Computed values

We ran HSE06 at r²SCAN's lattice on P on the Si site in zircon-type ZrSiO4 (charge state -1, Cs symmetry) and found that its mean distance from P to 3 O neighbours (for the defect's P) is 1.577 Å. When the gas-phase dissociative electron attachment e⁻ + TaCl4(Me-amd) → TaCl4⁻ + Me-amd (Me-amd: N,N'-dimethylacetamidinato) is calculated with ωB97M-V//ωB97X-D3(BJ) (remark: not checked against measurements; a ground state's spin is unsure), the thermochemical threshold energy at 0 K is 2.08 eV.